First-principles data

Task: estimate the HSE06 result for a La-for-Sr substitution (site 2 of 2) in Sr3NbAl2O9 (space group P-3m1, trigonal) (with 11.1% lanthanum).
Answer: electronic DOS in a window of about ±0.4 eV centered on the Fermi energy 0.262 states/eV per atom

Q: What does PBEsol give for an Al-for-Ge substitution in Co3Ga2Ge (space group Cmmm, orthorhombic) (substituted fraction x = 1/4)?
A: The electronic DOS in a window of about ±0.4 eV centered on the Fermi energy is 0.571 states/eV per atom, the DOS spin polarization near E_F is 21.05 %, the total magnetization of the cell is 5.087 μB and the maximum local spin moment is 0.485 μB.